Computed values

Calculations on the ligand-exchange pathway from SiH₂I₂ + In(CH₃)₃ to SiHI₂CH₃ + InH(CH₃)₂ in the gas phase with CCSD(T)//ωB97X-D3(BJ) (remark: not checked against measurements) yield a reaction enthalpy at 298 K of -31.3 kJ/mol.

With r2SCAN-D4//ωB97X-D3(BJ), we obtain for the gas-phase abstraction Ir(MeCp)(chd) + F → Ir(cyclo[C(CH2)CHCHCHCH])(chd) + HF (chd: 1,3-cyclohexadiene) (remark: the same calculation in ωB97M-V missed its lab check on transition metals' reaction enthalpies) a reaction enthalpy at 298 K of -193.2 kJ/mol.